First-principles data

HSE06 hybrid DFT run on α-alumina, vacancy on the aluminum sublattice adjacent to a carbon-for-aluminum substitution (V_Al–C_Al), charge -1, spin 1/2, about C1 symmetry, nucleus: Al with 6 O at 1.80 to 2.05 Å, 1.94 Å from the atom with the most spin (remark: the isotropic part lacks core polarization) finished: smallest-magnitude principal value of the ²⁷Al hyperfine tensor = -17.6 MHz, intermediate-magnitude principal component of A(²⁷Al) = -20.6 MHz, largest-magnitude principal value of the ²⁷Al hyperfine tensor = -20.9 MHz